Task: estimate the r²SCAN result for a GaYF6(001) slab in Fm-3m (8.1 Å thick).
Answer: ionization potential 9.4 eV